Computed values

BaCuSbSe3 [P21/m] / r2SCAN / formation energy from the elements: -0.95 eV/atom
ordered AlP0.625As0.375 [Cm] / PBEsol / formation energy from the elements: -0.52 eV/atom
LaPtAlSi2 [I4mm], neutral Al antisite on the La site (Al_La), 45-atom cell / HSEsol / density of electronic states g(E) within roughly 0.4 eV on either side of the Fermi level: 0.292 states/eV per atom
Ti2Pd3Ag [P4mm], Cd substitutional on Ag (Cd_Ag), 1 in 4 / PBEsol / substitutional energy: -0.17 eV
A15 V3Ir [Pm-3n], Au substituting for Ir, 1 in 8 / r2SCAN / substitutional energy: 1.91 eV
Ba2SrMg3O6 [C2] / WC / average volume per atom: 16.4 Å3/atom
Ba2RuSnO6 [Fm-3m], neutral Ba vacancy, 30-atom cell / PBEsol / spin polarization P close to the Fermi level: -64.94 %
InAl7P6As2 [Cm], S substituting for As (site 1 of 2), 1 in 4 / HSE06 / theoretical largest Eg near the Fermi energy: 1.763 eV / theoretical energy separation between the highest filled and lowest empty states: 0.000 eV
In2Al2N3P [Pm], neutral missing N atom (v_N) (site 1 of 3), 32-atom cell, from the pure elements / PBEsol / formation energy: 0.97 eV
Ga2S2Te [I41md], C substituting for Ga, 1 in 16 / WC / net spin magnetization integrated over the cell: 1 μB / largest atomic spin magnetic moment: 0.153 μB
Ag2HgSnSe2Te2 [C2], Cu substitutional on Ag (Cu_Ag), 1 in 8 / r2SCAN / substitutional energy: -0.05 eV
Y6AgAuZn4 [I4/mmm] / r2SCAN / reflectivity R(λ = 589 nm): 52.16 % / index of refraction n for 589 nm light: 2.708 / extinction coefficient at 589 nm: 2.982 / index of refraction n for 193 nm light: 1.562 / extinction coefficient at 193 nm: 1.824
In2Al6As3Sb5 [R3m], neutral missing Al atom (v_Al) (site 4 of 6), 48-atom cell / HSE06 / theoretical largest Eg near the Fermi energy: 0.325 eV / theoretical energy separation between the highest filled and lowest empty states: 0.000 eV
MgMoN2 [P63/mmc], Ge substituting for Mg, 1 in 8 / AM05 / substitutional energy: 4.16 eV
FeCo7 [Fm-3m] / LDA / density of electronic states g(E) within roughly 0.4 eV on either side of the Fermi level: 1.278 states/eV per atom / spin polarization P close to the Fermi level: -42.58 % / largest atomic spin magnetic moment: 2.559 μB
tricopper silicide (Cu3Si) [C2/m], Bi substitutional on Si (Bi_Si), 1 in 8 / LDA (remark: doubtful: it includes the strain energy of another functional's geometry) / substitutional energy: 1.97 eV
ordered In0.5Ga0.5N [Pmc21], (100) surface, 8.3 Å film / HSE06 / surface energy γ: 1.57 J/m²
BaZnSn2 [C2/c], Cu substitutional on Zn (Cu_Zn), 1 in 8 / HSE06 / substitutional energy: -0.01 eV
PdTe [R3m], (11-20) surface, 16.6 Å film / SevenNet-l3i5 (machine-learned potential) / surface energy γ: 0.28 J/m²
Hf2In4Ga [P4/mbm], neutral In-on-Hf antisite, 28-atom cell / LDA / density of electronic states g(E) within roughly 0.4 eV on either side of the Fermi level: 0.495 states/eV per atom
Y8As4P3S [R-3m], C substituting for P, 1 in 6 / r2SCAN / substitutional energy: 3.43 eV
YScPt [P-62m], (10-10) surface, 12.2 Å film / PBEsol / surface energy γ: 1.35 J/m²
copper indium telluride (CuInTe2) [Pmn21], Mg substitutional on Cu (Mg_Cu), 1 in 8 / HSE06 (remark: doubtful) / substitutional energy: -0.56 eV
ordered W0.625Mo0.375 [P4/mmm], (110) surface, 11.1 Å film / HSE06 / work function φ: 4.78 eV